Computed values

Calculations on hexagonal La<sub>2</sub>CoSi<sub>3</sub> (space group P6/mmm, #191) with DFT-r2SCAN yield an E<sub>form</sub> of -0.74 eV per atom. With r2SCAN+rVV10, we obtain for tetragonal tin ditelluride (space group I4/mmm, #139) a N(E<sub>F</sub>) with SOC of 0.56 per eV per atom. Calculations on trigonal Ni<sub>2</sub>ZnGa<sub>2</sub> (space group P-3m1, #164) with DFT-r2SCAN yield a plasma frequency of 6.13 eV, a root mean square (RMS) electron velocity on the Fermi surface of 7.27 ×10⁵ m/s, an interconnect figure of merit ρλ of 9.62 ×10⁻¹⁶ Ω m², a minimum plasma energy ħω_p of 5.64 eV, a largest intraband plasma frequency of 6.36 eV and a figure of merit ρλ along the optimal transport axis of 8.84 ×10⁻¹⁶ Ω m². Calculations on RbK(O2)3 (space group C2/m) with DFT-r2SCAN yield a calculated minimum direct band gap of 0.28 eV. Calculations on orthorhombic Sc<sub>5</sub>Sb<sub>4</sub>Te (space group Immm, #71) with r2SCAN+rVV10 yield a V<sub>zz</sub> at the Te nucleus of -2.42 ×10²¹ V/m² and an asymmetry parameter η of the Te EFG tensor of 0.25. With DFT-r2SCAN, we obtain for rhombohedral V<sub>2</sub>PtC (space group R-3m, #166) a N(E<sub>F</sub>) with SOC of 0.58 per eV per atom and a cohesive energy with SOC of 6.13 eV per atom. With DFT-r2SCAN, we obtain for orthorhombic La<sub>3</sub>Mg<sub>2</sub>In<sub>3</sub> (space group Immm, #71) an occupation n_5p per In atom of 2.3 and a centre of gravity of the occupied In 5p states with respect to the Fermi energy of -1.74 eV. With r2SCAN+U shifted to the HSE06 gap, we obtain for PbMnTeO6 (space group P312) a n<sub>∞</sub> of 2.21, a high-frequency relative permittivity of 4.91, a refractive index at 589 nm of 2.33, a long-wavelength refractive-index anisotropy of 0.058, a 589 nm birefringence of 0.061 and an Abbe coefficient of 12.